According to DFT (r2SCAN), an ordered alloy with selenium at a site fraction x = 1/16 on the molybdenum sublattice of Mo (space group Im3̄m, #229) (neutral Mo₁₅Se supercell, space group Pm-3m) (remark: good to about 1 Å³) has a volume change per Se atom relative to the pure host of -0.4 Å3.